DFT results

Calculations on an S atom (in CH3O3S; bonded to 3 O and C) of reacted MeSO3H (split into CH3O3S (on Ru) and H (on O)) on Ru(0001)-(2×2) with 0.25 ML of O in hcp sites (coverage 0.99 per nm²) with r2SCAN+rVV10 (remark: other products may be lower) yield a length of the shortest sulfur–oxygen bond of 1.47 Å, a distance from S to its farthest bonded O neighbor of 1.48 Å, a sulfur–carbon bond length of 1.76 Å and a height above the topmost non-hydrogen atom of the adsorbate-free surface of 1.4 Å.
Calculations on a Hf atom (bonded to 6 O at 2.06 to 2.29 Å; 0.0 Å from the defect's centre; 2.0 Å into the amorphous HfO2 from the interface) at a regular Hf atom (as a self-trapping site) (charge -1; spin moment 1 μB; 2.0 Å into the amorphous HfO2 from the interface) in a stack of a-HfO2/a-SiO2 stack with PBEsol ΔSCF on HSE06 geometries (remark: atoms' shifts narrowly missed their lab check; one small model of the interface; includes a wider rearrangement of the stack; the frozen core made Hf's shifts 21% too large in test molecules) yield an initial-state term of the Hf 4f XPS chemical shift, measured from the mean peak position within the amorphous HfO2 layer of the model without the defect of -0.37 eV and a final-state term in ΔEB(Hf 4f), taking the interior mean of the defect-free amorphous HfO2 as zero of -0.36 eV.
With transition-state theory on optB88-vdW//r2SCAN+rVV10, we obtain for the reaction O-H* + HfCp(NMe2)3 → O-Hf(C5H5)(NMe2)2* + HNMe2 (HfCp(NMe2)3 = (cyclopentadienyl)tris(dimethylamido)hafnium) at a full inhibitor layer of butyl(dimethylamino)dimethylsilane (bound by SiMe2(nBu)(NMe2) + H* → SiC6H15* + C2H7N; 2.5 per nm²), less one molecule per cell, on OH-terminated amorphous HfO2 (6.7 OH nm⁻²) (1.19 nm² cell, gas at 10 Pa) (remark: not checked against measurements; one patch of a glass that a learned potential made; with estimated vibrations) an Arrhenius activation energy referenced to the adsorbed state at 250 °C of 1.03 eV, a base-10 logarithm of the unimolecular rate constant from the adsorbed state in s⁻¹ at 250 °C of -0.5, a decadic logarithm of the reverse reaction rate constant, k in s⁻¹, at 250 °C of 8.4 and a log10 of the reactive sticking probability at 250 °C of -8.8.
With HSE06 on r2SCAN geometries, we obtain for a Ga atom (bonded to 4 O at 1.86 to 1.91 Å) in amorphous In-Ga-Zn oxide (In:Ga:Zn = 2:1:1) (defect-free, quenched sample 2) (remark: such values missed their lab check; a learned potential made the glass) a NQCC C_Q for Ga-71 of 21.7 MHz.
With r2SCAN+rVV10, we obtain for MeSH adsorbed on bare Ir(111) (coverage 0.98 per nm², intact) a shortest bond from adsorbate S to surface Ir of 2.31 Å, a largest change in S-H bond length on adsorption of 0.011 Å, a largest change in C-H bond length on adsorption of 0.003 Å and a largest change in S-C bond length on adsorption of 0.002 Å.
Calculations on Ta_3 on α-Al2O3(0001) with 15.3 μ-OH per nm² (hydroxylated surface) (lowest heaped or upright form) with r2SCAN+rVV10 yield a shortest intracluster Ta–Ta distance of 2.44 Å, a shortest interatomic distance to O in the surface of 2.16 Å, a cluster charge by Bader (QTAIM) partitioning of 0.24 e, a ms of the cluster (Hirshfeld, net) of 1.1 μB and a binding energy of the cluster to the surface, relative to the free cluster in the same frozen geometry (positive if bound) of 2.71 eV.
Calculations on a pair of substitutional Cu and In atoms on the Ag sublattice of metallic silver (Fm-3m) (108-site supercell, 4.13 Å apart, on lattice sites 4.11 Å apart, sharing 4 host neighbours) with r²SCAN (remark: this method missed its lab check on indium's pairs in Cu and Ag) yield a binding energy Eb (positive values indicate an attractive interaction) of -0.009 eV.
With r2SCAN ΔSCF on r2SCAN+rVV10 geometries, we obtain for a Se atom (bonded to 2 H, and to Ni of the surface) of intact adsorbed H2Se on bare NiAl (110) substrate (coverage 1.08 per nm²) (remark: not checked against measurements; at best metastable, as a reacted form is lower) a Se 3d5/2 binding energy shift relative to Se bonded to 2 H in gas-phase H2Se, with the work function of the adsorbate-free surface added of -1.40 eV, an initial-state Se 3d5/2 CLS vs Se bonded to 2 H in H2Se(g), after adding Φ of the adsorbate-free surface of 2.02 eV and a core-hole screening part of ΔEB(Se 3d5/2) relative to Se coordinated by 2 H in H2Se(g), with the adsorbate-free work function Φ added of -3.42 eV.